Calculated properties

| compound | symmetry | functional | magnetic moment [μ_B/atom] |
|---|---|---|---|
| Tl2CdSnSe4 | Cmcm | r2SCAN+rVV10 | 0.00 |
| Rb2Si4O9 | R-3m, rhombohedral | DFT-r2SCAN | 0.00 |
| Al2HfS4 | P-3m1, trigonal | r2SCAN+rVV10 | 0.00 |
| MgGaBO4 | I-4 | DFT-r2SCAN | 0.00 |
| GdSeF | P4/nmm, tetragonal | DFT-r2SCAN | 0.00 |
| Rb2HfOF4 | Pnma, orthorhombic | r2SCAN+rVV10 | 0.00 |
| GeBr | P-3m1, trigonal | r2SCAN+rVV10 | 0.00 |
| LiAgPS3 | P-31m, trigonal | r2SCAN+D4 | 0.00 |
| Cs3Au3As2 | P63mc | r2SCAN+rVV10 | 0.00 |
| Cd(OH)F·H2O | Cm, monoclinic | r2SCAN+D4 | 0.00 |
| NaCr2O5 | C2/c, monoclinic | DFT-r2SCAN | 0.38 |
| KSiB6P | R3m, rhombohedral | r2SCAN+rVV10 | 0.00 |
| vanadium dichloride | Pmmn, orthorhombic | r2SCAN+U | 0.00 |
| AgPS3 | C2/m, monoclinic | DFT-PBE | 0.00 |
| Ti2MnSi2 | P4/mbm | DFT-r2SCAN | 0.43 |
| LaMnGa | Amm2, orthorhombic | DFT-PBE | 0.27 |
| TlCrF4 | P4/mmm | DFT-r2SCAN | 0.00 |
| BaCuP | P63/mmc, hexagonal | DFT-HSE06 | 0.00 |
| Y3AgSe5 | Cm, monoclinic | HSEsol | 0.00 |
| ferrous oxide | I-4m2, tetragonal | r2SCAN+rVV10 | 0.00 |
| NaHF(BF4) | C2, monoclinic | DFT-r2SCAN | 0.00 |
| Rb9Mn2Se4Br5 | I4/mmm, tetragonal | r2SCAN+rVV10 | 0.00 |
| cobalt dichloride | P-3m1, trigonal | r2SCAN+rVV10 | 0.00 |
| ScCoNi4 | F-43m, cubic | DFT-r2SCAN | 0.56 |